Computed values

revTPSS run on As8MoNb2Ta (Pm) (remark: doubtful: it includes the strain energy of another functional's geometry) finished: mixing enthalpy with respect to P2/m TaNbAs4 and P2/m NbMoAs4 = 7.755 meV atom⁻¹